DFT results

Ti5B2P in I4/mcm by DFT (r2SCAN) => n(Ti 3d) per atom summed over filled states 2.9, Ti 3d-band center vs. EF (occupied states) -1.61 eV, n(B 2p) per atom summed over filled states 2.8, B 2p-band center vs. EF (occupied states) -2.85 eV, n(P 3p) per atom summed over filled states 3.9, P 3p-band center vs. EF (occupied states) -4.24 eV
Co5Mn3O16 in Cm by r2SCAN+U => n(Co 3d) per atom summed over filled states 6.9, mean energy of the filled cobalt 3d states measured from the valence band edge -3.45 eV, n(Mn 3d) per atom summed over filled states 4.8, mean energy of the filled manganese 3d states measured from the valence band edge -3.86 eV, n(O 2p) per atom summed over filled states 4.8, mean energy of the filled oxygen 2p states measured from the valence band edge -3.14 eV
Cs₂HgGeTe₄ in #121 by r2SCAN+rVV10 => n(Cs 5p) per atom summed over filled states 6.0, mean energy of the filled cesium 5p states measured from the valence band edge -8.41 eV, n(Hg 5d) per atom summed over filled states 10, mean energy of the filled mercury 5d states measured from the valence band edge -6.41 eV, n(Ge 4s) per atom summed over filled states 1.4, mean energy of the filled germanium 4s states measured from the valence band edge -8.95 eV
CsCaInO₃ in #63 by DFT (r2SCAN) => n(O 2p) per atom summed over filled states 5.2, mean energy of the filled oxygen 2p states measured from the valence band edge -1.52 eV
BaCaCuF₇ in #14 by DFT (r2SCAN) => n(Ba 5p) per atom summed over filled states 5.9, mean energy of the filled barium 5p states measured from the valence band edge -8.60 eV, n(Cu 3d) per atom summed over filled states 8.7, mean energy of the filled copper 3d states measured from the valence band edge -3.25 eV, n(F 2p) per atom summed over filled states 5.7, mean energy of the filled fluorine 2p states measured from the valence band edge -1.78 eV
Sr₂CuPdO₅ in #36 by r2SCAN+U => n(Cu 3d) per atom summed over filled states 9.2, mean energy of the filled copper 3d states measured from the valence band edge -3.68 eV, n(Pd 4d) per atom summed over filled states 8.0, mean energy of the filled palladium 4d states measured from the valence band edge -4.04 eV, n(O 2p) per atom summed over filled states 5.1, mean energy of the filled oxygen 2p states measured from the valence band edge -2.66 eV
TlZnPO4 in P21 by DFT (r2SCAN) => n(P 3p) per atom summed over filled states 1.1, mean energy of the filled phosphorus 3p states measured from the valence band edge -5.23 eV, n(O 2p) per atom summed over filled states 5.1, mean energy of the filled oxygen 2p states measured from the valence band edge -2.97 eV
Fe2Ni9Sn in P4/mmm by DFT (r2SCAN) => n(Fe 3d) per atom summed over filled states 6.5, Fe 3d-band center vs. EF (occupied states) -3.81 eV, n(Ni 3d) per atom summed over filled states 8.8, Ni 3d-band center vs. EF (occupied states) -2.31 eV, n(Sn 5s) per atom summed over filled states 1.5, Sn 5s-band center vs. EF (occupied states) -8.78 eV
Ag₈Zn₃In₂ in #10 by DFT (r2SCAN) => n(In 5p) per atom summed over filled states 2.5, In 5p-band center vs. EF (occupied states) -3.40 eV
Cs₃YSc₂Te₆ in #12 by r2SCAN+rVV10 => n(Te 5p) per atom summed over filled states 4.9, mean energy of the filled tellurium 5p states measured from the valence band edge -1.86 eV
MoZn3 in P63/mmc by DFT (r2SCAN) => n(Mo 4d) per atom summed over filled states 6.3, Mo 4d-band center vs. EF (occupied states) -1.95 eV, n(Zn 3d) per atom summed over filled states 10, Zn 3d-band center vs. EF (occupied states) -7.42 eV
C₁₂H₁₇Cl₂NO₄ in #2 by r2SCAN+rVV10 => n(C 2p) per atom summed over filled states 2.7, mean energy of the filled carbon 2p states measured from the valence band edge -5.53 eV, n(H 1s) per atom summed over filled states 0.7, mean energy of the filled hydrogen 1s states measured from the valence band edge -5.70 eV, n(O 2p) per atom summed over filled states 4.6, mean energy of the filled oxygen 2p states measured from the valence band edge -4.25 eV
CsUF6 in R-3 by r2SCAN+U => n(Cs 5p) per atom summed over filled states 6.0, mean energy of the filled cesium 5p states measured from the valence band edge -5.75 eV, n(U 6d) per atom summed over filled states 1.3, mean energy of the filled uranium 6d states measured from the valence band edge -4.35 eV, n(U 5f) per atom summed over filled states 2.4, mean energy of the filled uranium 5f states measured from the valence band edge -1.99 eV
Sc₄MgZr in #12 by DFT (r2SCAN) => n(Sc 3d) per atom summed over filled states 1.9, Sc 3d-band center vs. EF (occupied states) -0.87 eV, n(Zr 4d) per atom summed over filled states 3.4, Zr 4d-band center vs. EF (occupied states) -0.95 eV
TaW₂ in #69 by DFT (r2SCAN) => n(Ta 5d) per atom summed over filled states 4.1, Ta 5d-band center vs. EF (occupied states) -2.12 eV, n(W 5d) per atom summed over filled states 4.9, W 5d-band center vs. EF (occupied states) -2.58 eV
BiPd6O8 in Fm-3m by DFT (r2SCAN) => n(O 2p) per atom summed over filled states 4.9, O 2p-band center vs. EF (occupied states) -5.20 eV